Simulation summary

hafnium zirconium titanium oxide (HfZr<sub>2</sub>TiO<sub>8</sub>) [C222, no. 21] (+1.6% [001] uniaxial strain) was studied in PBEsol, where its lattice constant a equals 5.512 Å, its lattice constant b equals 10.34 Å, its lattice constant c equals 5.654 Å, its density equals 5.533 g/cm³, its mean distance to the nearest neighbour equals 2.008 Å and its shortest distance from Zr to its first shell of neighbours equals 2.036 Å.
Hf4Se5Te3 [Cm] (Cm order with 33% unlike pairs) was studied in SevenNet-l3i5 (machine-learned potential) (remark: doubtful: it includes the strain energy of another functional's geometry), where its formation energy equals -1.12 eV per atom.
Within PET-OMat-S (machine-learned potential), MnFe2Ni9 [P4/mmm] (+1.6% biaxial strain in the (001) plane) is found to have an energy relative to the unstrained cell of 3.780 meV/atom and a mean in-plane stress, positive in tension of 3.294 GPa.
Ga2AsSb [P3m1] was studied in HSEsol, where its calculated band gap equals 0.00 eV. Measurements on GaAs0.5Sb0.5 (alloy, F-43m) find a band gap of 0.81 eV.
tungsten hafnium oxide (WHf<sub>3</sub>O<sub>8</sub>) [P2/m, no. 10] was studied in revTPSS, where its density of states within about 0.4 eV of the Fermi level equals 0.419 states/eV per atom.
Within PET-OMAD-S+D3(BJ) (machine-learned potential), CuAu-ordered AlGaAs<sub>2</sub> [P-4m2, no. 115] (-1% [100] uniaxial strain) is found to have an energy relative to the unstrained cell of 0.690 meV/atom and a uniaxial stress, positive in tension of -1.011 GPa.
TiGeO<sub>4</sub> [Pnc2, no. 30] was studied in vdW-DF-cx, where its calculated band gap equals 2.46 eV.
Within r2SCAN, a free-standing 2D crystal of Ge<sub>2</sub>Sb<sub>2</sub>S<sub>5</sub> is found to have an electron affinity of 4.85 eV.
Si<sub>2</sub>GeSn [P3m1, no. 156] (P = 2 GPa) was studied in r2SCAN, where its volume equals 23.6 Å³ per atom.
Within SevenNet-0 (machine-learned potential), strontium calcium ruthenium oxide (SrCaRu<sub>2</sub>O<sub>6</sub>) [I-42m, no. 121] (-1% [100] uniaxial strain) is found to have a volume of 12.1 Å³ per atom.
Within SevenNet-0 (machine-learned potential), rubidium lithium tantalum oxide (RbLiTa<sub>2</sub>O<sub>6</sub>) [Pmm2, no. 25] is found to have a volume of 13.2 Å³ per atom.
molybdenum zirconium sulfide (MoZrS<sub>4</sub>) [Cmmm, no. 65] (P = 3 GPa) was studied in GFN1-xTB (tight binding), where its density of states within about 0.2 eV of the Fermi level equals 1.166 states/eV per atom.
Within r2SCAN, A15 Mo3Al [Pm-3n] is found to have a lattice constant a of 4.950 Å, a density of 8.619 g/cm³, a mean distance to the nearest neighbour of 2.548 Å, a shortest distance from Al to its first shell of neighbours of 2.767 Å and a longest distance from Al to its first shell of neighbours of 2.767 Å. Measurements on Mo3Al (Pm-3n) find a = 4.95 Å (A15) and a density of 8.2 g/cm³.
lithium tantalum niobium oxide (Li<sub>2</sub>TaNbO<sub>6</sub>) [R-3, no. 148] (+2.4% isotropic strain within the (0001) plane) was studied in PBEsol, where its calculated smallest direct gap equals 2.817 eV.
Within PBEsol, scandium bismuth iron oxide (ScBiFe<sub>2</sub>O<sub>6</sub>) [R3, no. 146] is found to have a formation energy of -1.85 eV per atom.
Within PET-MAD-S 1.6 (machine-learned potential), Zr5Al2C3 [R-3m] (+1.6% biaxial strain in the (11-20) plane) is found to have an energy relative to the unstrained cell of 7.487 meV/atom and a mean in-plane stress, positive in tension of 4.445 GPa.